First-principles data

Sc5CNCl7 (space group P-1), far pair
functional: r²SCAN
density of states within about 0.4 eV of the Fermi level: 0.310 states/eV per atom
interaction energy of the pair (negative for attraction): -0.815 eV

Eu2O2S (space group P-3m1)
functional: PBEsol
density of states within about 0.2 eV of the Fermi level: 1.862 states/eV per atom
spin polarisation near the Fermi level: 100 %
largest spin moment on one atom: 6.099 μB

NiAgCuAl4 intermetallic (space group Pm)
functional: AM05
remark: doubtful: it includes the strain energy of another functional's geometry
energy of mixing from Ag2CuAl4 and Ni2CuAl4 in the R3m structure: 29.00 meV/atom

Hf3CrAl3Ge2 (hafnium chromium aluminum germanide) (space group P31m), neutral aluminum monovacancy, 27-atom cell, from the pure elements
functional: PBEsol
defect formation energy: 2.13 eV

WCr intermetallic (space group Imma), (001) facet, 8.5 Å film
functional: HSE06
remark: doubtful: it includes the strain energy of another functional's geometry
surface energy: 3.67 J/m2

ScSbSe2Te, neutral tellurium monovacancy (next to 3 Sb) in a sheet, 30-atom cell
functional: r2SCAN+rVV10
remark: doubtful
electron affinity: 4.58 eV

LuAuAl intermetallic (space group P31m), yttrium substitutional on lutetium, 1 in 9
functional: BEEF-vdW
density of states within about 0.4 eV of the Fermi level: 0.494 states/eV per atom

Cd4Se3Te (space group P-4m2), Bi substituting for Se (site 2 of 2), 1 in 12
functional: HSE06
calculated gap between filled and empty levels: 0.000 eV

In7NP6 (space group Imm2), neutral indium monovacancy (site 3 of 4), 28-atom cell
functional: HSE06
remark: doubtful: the moment doesn't fit the electron count, so bands are partly filled on this k-mesh
calculated gap between filled and empty levels: 0.000 eV
net spin moment of the cell: 2 μB
largest spin moment on one atom: 0.841 μB

MgV2O2F8 (space group C2/m), sheet, 2 layers
functional: rVV10
electron affinity: 6.61 eV

W3Mo intermetallic (space group Fm-3m)
functional: HSE06
remark: doubtful
density of states within about 0.4 eV of the Fermi level: 0.385 states/eV per atom

LiBa2RuO6 (lithium barium ruthenium oxide) (space group Fm-3m), silver substitutional on lithium, 1 in 4
functional: PBEsol+DMFT
largest lasting moment of a d shell in the paramagnet: 1.123 μB
largest instantaneous moment of a d shell: 1.930 μB

La3Cu (space group Pnma)
functional: HSE06
bulk modulus: 32 GPa

Ag3CuAl2 (space group P3m1), Ga substituting for Al (site 2 of 2), 1 in 8
functional: r²SCAN
substitution energy: 0.15 eV

Ca2MnBiO6 (calcium manganese bismuth oxide) (space group C2/m)
functional: TASK
density of states within about 0.4 eV of the Fermi level: 0.145 states/eV per atom
spin polarisation near the Fermi level: -6.50 %
largest spin moment on one atom: 3.294 μB

VMn2Ga intermetallic (space group Fm-3m)
functional: PBEsol
remark: doubtful
energy of formation: -0.26 eV/atom

bcc wolfram
functional: r²SCAN
remark: doubtful
density of states within about 0.4 eV of the Fermi level: 0.516 states/eV per atom

Rb2AgNbS4 (rubidium silver niobium sulfide) (space group Fddd), (010) facet, 16.9 Å film
functional: rev-vdW-DF2
ionization energy: 4.97 eV

Si8C7Ge (space group F-43m), P substituting for C (site 2 of 2), 1 in 28
functional: PBEsol
remark: doubtful: the moment doesn't fit the electron count, so bands are partly filled on this k-mesh
net spin moment of the cell: 0.736 μB
largest spin moment on one atom: 0.006 μB

Fr3YLu2S6 (francium yttrium lutetium sulfide) (space group C2/m)
functional: PBEsol
bulk modulus: 47 GPa

LaNi2Al5 intermetallic (space group Immm), (010) facet, 14.0 Å film
functional: HSE06
remark: doubtful: it includes the strain energy of another functional's geometry
surface energy: 1.69 J/m2

AlN (aluminium nitride) (space group P42/mnm), (110) facet, 9.4 Å film
functional: AM05
remark: doubtful: it includes the strain energy of another functional's geometry
surface energy: 2.69 J/m2

TiWNi2Si2 (titanium tungsten nickel silicide) (space group P21/m), (010) facet, 5.4 Å film
functional: GAM
work function: 4.62 eV

ZrS (space group P4/nmm)
functional: r2SCAN+SOC
density of states within about 0.4 eV of the Fermi level: 0.584 states/eV per atom